DFT results

formula, case, theory, remark, result
m-Ni₄B₃, "after r2SCAN structural relaxation, unit cell with b < a < c", DFT (PBEsol), -, vF (Fermi-surface average) 2.87 ×10⁵ m/s
reaction Ru(Me-amd)2(CO)2* → Ru(Me-amd)2(CO)* + CO* on Ru(0001) precovered with 10.1 H per nm², "1.59 nm² cell, Me-amd: N,N'-dimethylacetamidinate", harmonic transition-state theory on RPBE//rev-vdW-DF2, "the search may have missed a lower arrangement of the layer; any barrier to entering the layer is left out; may be too fast, as any rise to the separated fragments isn't counted", "log10 of the reactive sticking probability at 300 °C, assuming no blocking by the layer -18.6"